First-principles data

Calculations on Pd4Se (Fdd2) with r²SCAN yield a Fermi-level DOS projected onto Pd 4d orbitals (per eV per Pd atom) of 0.42 and a Fermi-level DOS projected onto Se 4p orbitals (per eV per Se atom) of 0.51.
Calculations on Mn4Se5S (C2/m, #12) with r²SCAN yield a stiffness coefficient c11 of 100 GPa, a stiffness coefficient c12 of 29.7 GPa, a stiffness coefficient c13 of 29.0 GPa, a stiffness coefficient c22 of 114 GPa, a stiffness coefficient c23 of 30.6 GPa and a stiffness coefficient c33 of 67.7 GPa.